compound & space group & case & functional & result & experimental value \\
\hline
chalcopyrite silver indium telluride & - & - & r²SCAN+rVV10 & density 5.92 g/cm³; energy above competing phases -26 meV/atom; cohesive energy 3.01 eV/atom & density 6.12 g/cm³ (chalcopyrite, X-ray), cohesive energy 2.68 eV per atom (mass spectrometry) \\
chalcopyrite copper gallium telluride & - & - & r²SCAN & density 5.91 g/cm³; energy above competing phases -36 meV/atom; cohesive energy 3.16 eV/atom & density 5.99 g/cm³ (chalcopyrite), cohesive energy 3.239 eV per atom (heat of atomization) \\
Na3InO3 & P-1 & - & r²SCAN & calculated least direct gap 2.08 eV & - \\
MgCd3 & P63/mmc & - & DFT-LDA & energy of formation -0.1 eV per atom & formation enthalpy -20.8 kJ/mol for MgCd3 (298 K) \\
rhombohedral bismuth(III) telluride & R-3m & gap: own, wavelength: 193, period: 100, width: 30, height: 150 & Meep, on r²SCAN with the gap of VASP's r²SCAN+rVV10 & wire grid's extinction ratio at 193 nm 9.7 dB; wire grid's transmittance at 193 nm 27 % & - \\
defect chalcopyrite mercury gallium telluride & - & - & r²SCAN & bulk modulus 31 GPa & - \\
Cu$_{2}$In$_{2}$Se$_{3}$S & C2 & - & HSE & energy of formation -0.6 eV per atom & - \\
(10-12)-oriented Sc$_{4}$SbS$_{3}$ surface & P6$_{3}$/mmc & - & r²SCAN & surface energy 0.9 J/m² & - \\
Bi$_{3}$ScO$_{6}$ & R-3 & - & r²SCAN+rVV10 & calculated band gap 2.7 eV & - \\
CdAlSbSe & R3m & - & r²SCANh & net moment 0.0 μB per atom & - \\
La$_{4}$Sb$_{2}$Te & I4/mmm & - & r²SCAN+rVV10, from the optical spectrum & plasma energy of the free electrons 2.38 eV & - \\
arsenic(V) sulfide (As$_{2}$S$_{5}$) & Fdd2 & - & HSE & calculated least direct gap 3.10 eV & - \\